Computed values

Within r2SCAN-D4//ωB97X-D3(BJ), the gas-phase dissociative electron attachment e⁻ + CoCp2 → CoCp⁻ + Cp (remark: not checked against measurements; a ground state's spin is unsure; a structure keeps a stray imaginary mode) is found to have a 0 K thermochemical threshold energy of 2.98 eV.

H-saturated Si(110) (one H bonded to each top Si atom) after 3.2 H per nm² has been adsorbed (1.25 nm² cell) was studied in r2SCAN+rVV10 (remark: a rebuilt layer, which a real surface needn't reach; this method missed its lab check on level shifts), where its highest occupied state of the slab's upper half relative to the vacuum level equals -4.89 eV and its lowest unoccupied state in the upper half of the slab, referenced to the vacuum level equals -3.61 eV.

Within ωB97M-V//ωB97X-D3(BJ), dissociative electron ionisation of isolated Fe(C2H4)(CO)4 (products: Fe(C2H4)(CO)3, CO⁺, 2 e⁻) (remark: not checked against measurements; the double hybrid and the other functionals disagree; a ground state's spin is unsure) is found to have a 0 K thermochemical threshold energy of 15.47 eV.

Within r2SCAN+rVV10//rev-vdW-DF2, Al(CH3)2 on copper-covered, Al-terminated θ-CuAl2(001) (Cu coverage 21.9 nm⁻²) (1.46 nm² cell) (remark: the same calculation in rev-vdW-DF2 missed its lab check on clean surfaces; the surface itself rearranges; the layer rearranges into a lower form than its reference; an adsorbed state may be short-lived; the layer has a lower arrangement that the search missed; the layer is metastable) is found to have a formation energy relative to Al(s), CH4(g) and H2(g) of -0.34 eV and a change in adsorption energy relative to the clean surface (positive = weaker binding) of -1.09 eV.

Within DFT-r2SCAN, an O atom (bonded to 1 Ga and 3 Zn at 1.89 to 2.07 Å) in amorphous oxide with a metal composition of In:Ga:Zn = 1:1:2 (defect-free, quenched sample 5) (remark: such values missed their lab check; a learned potential made the glass) is found to have a ¹⁷O quadrupolar coupling constant C_Q of -2.88 MHz and an electric-field-gradient (EFG) asymmetry η of 0.50.

V_O defect in amorphous In-Ga-Zn oxide, In/Ga/Zn = 4/2/3 (168-atom sample no. 4) was studied in DD-PBE0 (remark: a learned potential made the glass; not checked against measurements), where its long-range diffusion barrier relative to the most stable site, q = +2 equals 1.32 eV.

gaseous CuF(NH2) (name: amidofluorocopper) was studied in r2SCAN-D4//ωB97X-D3(BJ) (remark: not checked against measurements), where its IE_v equals 10.13 eV.

(cyclopentadienyl)tris(dimethylamido)hafnium adsorbed on a full inhibitor layer of benzotriazole (bound by benzotriazole + OH* → C6H4N3* + H2O; 2.1 per nm²), less one molecule per cell, on amorphous SiO2 with 4.1×10¹⁴ OH/cm² (1.45 nm² cell) was studied in rev-vdW-DF2//r2SCAN+rVV10 (remark: not checked against measurements; one patch of a glass that a learned potential made; the reference layer relaxed to a lower form; the slab has a lower form), where its molecular E_ads, negative for exothermic adsorption equals -0.87 eV.

Within one-shot HSE06 on r2SCAN+rVV10 orbitals and geometries, an isolated slab of 10 cation layers cleaved from bulk rutile SnO2 (P42/mnm) along the (100) plane (bare) (remark: this method missed its lab check; the k-mesh can miss a band edge) is found to have an ionisation energy from the bulk band edge (mean of both faces) of 9.25 eV.

Within ωB97M-V/SMD//B3LYP-D4, aqueous Al–O bond breaking by the OH⁻ ion in a silicate of aluminum modeled as the cluster [Al(OH)3-OSi(OH)3]⁻ (3 further explicit waters, etchant at 1 mol/L, hydrolysis) (remark: this method missed its lab check; continuum solvation is poor at so high a charge; includes the metal's uptake of water; the metal may hold too few waters; forms with a further bridge, which can be much lower, were left out) is found to have a reactant-complex free energy at 25 °C, referenced to the free reactants of -1.7 kJ mol⁻¹, a ΔGTS relative to the free reactants for Al–O bond scission at 25 °C of 37.3 kJ mol⁻¹ and a free energy of the product complex with respect to the isolated reactants at 25 °C of 17.2 kJ mol⁻¹.

Within HSE06-D3//r2SCAN+rVV10, adsorption structure of GeH4 on bare, non-hydroxylated α-Al2O3(0001) (coverage 0.73 per nm², intact) (remark: not checked against measurements) is found to have an E_ads (negative for stable adsorption) of -0.64 eV.

the gas-phase oxidative addition MoCp2 + SiH2Cl2 → Mo(SiH2Cl)Cp2Cl was studied in PW6B95-D3(BJ)//ωB97X-D3(BJ) (remark: the same calculation in ωB97M-V missed its lab check on activation energies; spin-contaminated), where its activation enthalpy at 298 K relative to the separated reactants on the singlet surface equals 15.4 kJ mol⁻¹.

antipolar Pbca Hf0.5Zr0.5O2 co-doped with 3.12% Ta on the cation sublattice and 1.56% N on the anion sublattice (stress-free, one quasi-random Zr16Hf15TaO63N cell) was studied in r2SCAN+rVV10, where its crystal volume per cation-sublattice site equals 33.21 Å3.

the gas-phase dissociation Ir(O)H⁻ → IrH + O⁻ was studied in ωB97M-V//ωB97X-D3(BJ) (remark: not checked against measurements), where its ΔE_diss(0 K) equals 5.09 eV.

Within r2SCAN+rVV10, the ligand transfer O* + Hhfac → O-H* + hfac*, which hands hfac to a top Ti atom (originally bonded to 5 O) on clean (101) surface of anatase TiO2 (1.55 nm² cell) is found to have an interatomic O-Ti distance in the activated complex (bond made by the reaction) of 2.19 Å, an interatomic H-O distance in the activated complex (bond made by the reaction) of 1.30 Å, an interatomic H-O distance in the activated complex (bond cleaved by the reaction) of 1.12 Å and a lower bound on ν‡, the imaginary frequency at the saddle point of 485 cm-1.

breakdown of Mo(CO)5 already adsorbed on molybdenum (110) into Mo(CO)4* and CO* was studied in harmonic transition-state theory on r2SCAN+rVV10//rev-vdW-DF2 (remark: the same calculation in rev-vdW-DF2 missed its lab check on barriers; the barrier may be too low, as DFT didn't follow the whole path), where its log10 of the forward rate coefficient in s⁻¹ at 200 °C equals 10.3, its log10 of the forward rate coefficient in s⁻¹ at 300 °C equals 10.7, its log10 of the forward rate coefficient in s⁻¹ at 400 °C equals 11.0 and its log10 of the backward rate constant in site⁻¹ s⁻¹ at 300 °C and unit coverages equals 5.2.

Within ωB97M-V//PBE0-D3(BJ), the gas-phase reaction BaCp2 + H2O → BaCp(OH) + CpH (remark: not checked against measurements) is found to have a heat of reaction at 298 K (ΔH, negative if exothermic) of 65.6 kJ mol⁻¹, a ΔG (298 K, 1 bar) of 56 kJ mol⁻¹, a ΔG (500 K, 1 bar) of 48 kJ mol⁻¹ and a ΔG (700 K, 1 bar) of 41 kJ mol⁻¹.

Within r2SCAN+rVV10, a surface Rh atom (bonded to H and 9 Rh, and to 2 B of the adsorbate; 0.1 Å above the adsorbate-free surface's top heavy atom) beside reacted B2H6 (split into B2H5 (on Rh) and H (on Rh)) on pristine Rh(111) (coverage 1.01 per nm²) (remark: other products may be lower) is found to have a Rh–H bond length of 1.83 Å, a minimum bond distance r_min(Rh–Rh) of 2.69 Å, a longest Rh–Rh bond of 2.75 Å and a d(Rh–B_ads) of 2.14 Å.

Within DD-r2SCAN, Au on Si's site in 4H-SiC in P63mc (on the hexagonal site of Si, net spin 2 μB at charge +1 and 3 μB at charge 0) is found to have an offset ΔQ of the potential energy curve minima for charge states +1 and 0 of 0.62 amu^½ Å and a maximum atomic displacement between charge states +1 and 0 of 0.05 Å.

Within rev-vdW-DF2, a supported Rh_2 cluster on a single layer of MoTe2 (unreacted with the surface) (remark: the same calculation in r2SCAN+rVV10 missed its lab check; an atom lies within the surface; a much lower form may have been missed) is found to have an energy of the heaped or upright form less the flat-lying form of -1.43 eV.

Within RPBE, H bound to a monovacancy in cobalt metal in P63/mmc (ferromagnetic) (remark: not checked against measurements) is found to have a log₁₀ cv for 50% H trapping at 100 °C (cv in vacancies per host atom) of -3.8, a log₁₀ cv for 50% H trapping at 400 °C (cv in vacancies per host atom) of -2.6 and a log₁₀ cv for 50% H trapping at 800 °C (cv in vacancies per host atom) of -2.0.

Within optB88-vdW//r2SCAN+rVV10, the reaction HfCl4 → HfCl3* + Cl* at a full inhibitor layer of dichlorodimethylsilane (bound by SiMe2Cl2 → SiC2H6* + 2 Cl*; 2.0 per nm²) on bare W(110) surface (1.48 nm² cell) (remark: not checked against measurements; the inhibitors move aside, over an unknown barrier) is found to have a final-state energy with products adsorbed, relative to reactants at infinite separation of -0.85 eV.

the gas-phase dissociative electron attachment e⁻ + AlMe2(NHtBu) → AlMe(NHtBu)⁻ + CH3 was studied in B2GP-PLYP-D3(BJ)//ωB97X-D3(BJ) (remark: not checked against measurements), where its 0 K thermochemical threshold energy equals 2.58 eV.

a pair of neutral O and Ne atoms in vacuum (lowest electronic state found, relative to the separate atoms) was studied in scalar-relativistic LDA (remark: not checked against measurements), where its interatomic potential at 2.2 Å equals -0.015 eV, its interatomic potential at 2.4 Å equals -0.042 eV and its interatomic potential at 2.6 Å equals -0.040 eV.